The reaction Si-H + HF → Si-F + H2 of one molecule with one Si-H bond in hydrogenated a-SiCN containing 39 atom % H (Si36N22C28H54 supercell) (at one 1.5 Å bond picked for a low transition state, with the attacked Si bonded to 1 H, 2 N and 1 C, and the leaving H to 1 Si) was studied in PBE0-D3(BJ) on r²SCAN+rVV10 geometries (remark: the glass is a bond-switching model; the highest of 2 saddles), where its calculated band gap E_g at Γ for the transition structure equals 5.43 eV.

Within PBE0-D3(BJ) on r²SCAN+rVV10 geometries, the reaction Si-N + H2 → Si-H + H-N of one molecule with one Si-N bond in amorphous SiOCN with 11% H (modelled as Si40O40N18C10H14) (at one 1.71 Å bond picked as typical, with the attacked Si bonded to 1 O and 3 N, and the leaving N to 3 Si at angles of 117° and 135° to the bond) (remark: the glass is a bond-switching model) is found to have a calculated zone-center band gap of the bare supercell before adding the molecule of 6.67 eV and a calculated Γ–Γ gap of the periodic cell at the reactant-complex geometry of 6.70 eV.